First-principles data

Calculations on the point defect Hf_Sc (site 2 of 2) in ScAl₃N₄ [Cm] (1 in 4) with DFT (PBE) (remark: doubtful) yield a substitutional energy of 1.58 eV. With PBE+D3(BJ), we obtain for a sheet of CeTe3 [Cmcm] (1 layer) a spin polarization P close to the Fermi level of 82.46 % and a largest atomic spin magnetic moment of 0.670 μ_B. With TPSS, we obtain for the point defect In_Ag in CaAgGe [P-62m] (16.7% In) a N(E) within ~0.4 eV of EF of 0.444 states/eV per atom. Calculations on GaAlAs₂ [P-4m2] (under +2% of biaxial strain in the (001) plane) with DFT (PBE) yield a lattice parameter a of 4.144 angstrom and a cell length c of 5.649 angstrom.